Computed values

TaSiSb in P4/nmm by r²SCAN => bulk resistivity at room temperature 29 uOhm cm
La<sub>3</sub>ONSe<sub>2</sub> in C2/m by r²SCAN => m<sub>e</sub>* 1.04 m_0
K2NaBF6 in Fm-3m by HSE => ε(0) 15
alpha-LiFeO2-type InLiO<sub>2</sub> by GGA-PBE => volumetric mass density 5.61 g/cm^3, E<sub>hull</sub> (compound itself excluded from the hull) -28 meV per atom, cohesive energy 4.24 eV per atom
clinopyroxene InNaGe<sub>2</sub>O<sub>6</sub> by HSE => total magnetic moment per atom 0.0 μ_B/atom
HgCs<sub>6</sub>Se<sub>4</sub> in P6<sub>3</sub>mc by r²SCAN+rVV10, for one domain at 0 K => unsigned longitudinal piezoelectric modulus d in the c direction 44.6 pC/N
HfSc<sub>2</sub>As<sub>2</sub>Te in P6<sub>3</sub>/mmc by r²SCAN => solar absorptance α<sub>s</sub> (flat surface) 53 %, −ε′/ε″ (633 nm) 0.15, reflectivity R(λ = 633 nm) 38 %, light transmittance τ<sub>v</sub> for a 10-nm-thick layer 55 %
KMo2TcTe3 in P21/m by r²SCAN+rVV10 => volumetric mass density 6.51 g/cm^3, E<sub>hull</sub> (compound itself excluded from the hull) 26 meV per atom, cohesive energy 4.39 eV per atom, N(E<sub>F</sub>) 0.53 per eV per atom